Simulation summary

K5AuBi2 (space group R-3m), neutral Au-on-Bi antisite, 32-atom supercell / LDA (remark: doubtful: the moment doesn't fit the electron count, so bands are partly filled on this k-mesh) / net spin magnetisation per cell 1.071 μB / maximum atom-resolved spin moment 0.209 μB
Rh2Ni3 (space group Immm), (001) surface, 6.4 Å slab / PET-OMat-S (machine-learned potential) / surface energy 2.14 J/m²
Fr2Ni3S4 (space group Fmmm) / r²SCAN (remark: doubtful) / harmonic average of the effective mass of holes over crystal directions 2.232 mₑ
Rh2Pd3, film with its surfaces parallel to the (0001) planes, film thickness ~11 Å, {111}-oriented with respect to the parent cubic axes, Cu in place of the outermost Rh / GGA-PBEsol / work function Φ 4.83 eV
Ta2NbRu (space group Fm-3m), (110) surface, 13.5 Å slab / r2SCAN-L (remark: doubtful: it includes the strain energy of another functional's geometry) / surface energy 2.51 J/m²
beta-magnesium molybdate, P incorporated on the Mg sublattice (site 1 of 2), with 25% phosphorus / PBEsol+SOC (remark: doubtful: differences from other cells or methods may come from unequal k-meshes, smearings or other settings) / maximum atom-resolved spin moment 0.660 μB
Zr3CoGe2 (space group Pnma), (001) surface, 15.6 Å slab / PET-OMat-S (machine-learned potential) / surface energy 1.53 J/m²
K3TiTa2O9 (space group P-3m1), neutral O vacancy (next to 1 Ta and 1 Ti), 30-atom cell / GGA-PBEsol / DOS near E_F (about ±0.4 eV) 0.000 states/eV per atom
strontium tellurate (space group P2/c), (001) surface, 10.6 Å slab / HISS+SOC / calculated E_g 4.90 eV
Pb3S2I2 (space group C2/m), (001) surface, 16.2 Å slab / GGA-PBEsol / surface energy 0.07 J/m²
Hf3Ti3Si4 (space group Amm2) / PET-MAD-S 1.6 (machine-learned potential) / heat of formation -0.80 eV per atom
Mg13Mn (space group C2/m) / LDA (remark: not the ground state) / calculated E_g 0.00 eV
Ba2Cu2Cd2S5 (space group C2/m), (100) surface, 19.9 Å slab / GGA-PBEsol / valence band maximum below the vacuum level 3.78 eV
LaTe2S (space group Cmcm) / HSE06+D3(BJ) (remark: doubtful: it includes the strain energy of another functional's geometry) / heat of formation -1.55 eV per atom
YScN2 (space group Pmmm) / HSEsol / harmonic average of the effective mass of holes over crystal directions 0.353 mₑ
Ca2Mg4Zn (space group R-3m), (0001) surface, 7.4 Å slab / r²SCAN / nearest-neighbor distance averaged over all atoms 2.939 Å / slab thickness between the outermost nuclei 5.387 Å / shortest interatomic distance 2.694 Å
Ga2Al3AsSb4 (space group Cm), (010) surface, 8.6 Å slab / rMS-RPBEl / valence band maximum below the vacuum level 4.85 eV
Zr2NbSe6, As incorporated on the Se sublattice (next to 1 Nb and 2 Zr) in a sheet, 1 of 18 replaced / r2SCAN+D3(BJ)-ATM / work function Φ 5.23 eV
Fe2ZnAl (space group P4/mmm), neutral Zn-on-Fe antisite, 32-atom supercell / HSE / DOS near E_F (about ±0.4 eV) 0.275 states/eV per atom / spin polarization ratio near the Fermi energy -24.33 % / maximum atom-resolved spin moment 3.037 μB
TiNiGe (space group P31m), neutral Ge-site vacancy (next to 3 Ni and 6 Ti), 27-atom supercell / M11-L / DOS near E_F (about ±0.4 eV) 0.775 states/eV per atom
RhPt2Zn (space group R-3m), (10-10) surface, 7.9 Å slab / GGA-PBEsol / work function Φ 5.09 eV
Pt4S3Se3Te2 (space group P1), Sb incorporated on the Te sublattice (site 1 of 2), 1 of 4 replaced / r2SCAN+D3(BJ) / DOS near E_F (about ±0.4 eV) 0.293 states/eV per atom
GaAl6As6Sb (space group Cm), neutral Al-on-As antisite (site 2 of 6), 42-atom supercell / r2SCAN+D3(BJ) / net spin magnetisation per cell 2 μB / maximum atom-resolved spin moment 0.335 μB
BaAg, film with its surfaces parallel to the (010) planes, approx. thickness 10 Å, Cu instead of the outermost Ag / GGA-PBEsol / work function Φ 2.50 eV